## Ni5AsTe2 (I4/mmm, #139), 2D sheet, 1 layer
optB88-vdW results
remark: doubtful: it includes the strain energy of another functional's geometry
ΔE_f: -0.01 eV atom⁻¹

## ordered Ge0.6875Si0.3125 (Cm, #8), neutral germanium vacancy (site 8 of 11), 48-atom cell, Ge-rich
LDA results
remark: doubtful: it includes the strain energy of another functional's geometry
ΔE_f: 2.52 eV

## Ti2Ta2C3 (P-1), Sc substituting for Ta, 1 in 8
SevenNet-l3i5 (machine-learned potential) results
substitution energy E_sub: -0.24 eV

## Cs2SnBr4I2 (I4/mmm), (100) surface, 15.9 Å film
PBEsol results
surface energy γ: 0.08 J/m2

## HfRhAl intermetallic (Pnma, #62), (001) surface plane, 11.2 Å film
PBEsol results
surface energy γ: 2.09 J/m2

## barium gold silver germanide (BaAuAgGe2) (I-4m2, #119), (100) surface plane, 6.9 Å film
PBEsol results
work function Φ: 3.75 eV

## tin sulfide (SnS2) (I-42d, #122), antimony substitutional on tin, 1 in 10
SCAN+rVV10 results
calculated largest gap near E_F: 1.139 eV
calculated HOMO-LUMO energy gap ΔE_HL: 0.501 eV
lab value: SnS2 (P-3m1): band gap 2.22 eV (single crystal, n-type, grown by chlorine vapor transport)

## cobalt gallium germanide (Co2Ga2Ge) (P-3m1, #164)
HISS+SOC results
N(E) within ~0.2 eV of E_F: 0.403 states/eV per atom

## MgCdHg3S5 (R3m), (11-20) surface, 6.2 Å film
PBEsol results
surface energy γ: 0.38 J/m2

## lanthanum gallium silicide (La3GaSi) (P21/m, #11)
HSE06 results
remark: doubtful: it includes the strain energy of another functional's geometry
ΔE_f: -0.59 eV atom⁻¹

## potassium rhodium selenide (KRhSe2) (R3m, #160), manganese substitutional on rhodium, 25% Mn
r2SCAN results
calculated HOMO-LUMO energy gap ΔE_HL: 0.000 eV

## ordered HfS1.5Se0.5 (Pm, #6), 2D sheet, 3 layers
HSE06+D3 results
energy of cleavage: 0.25 J/m2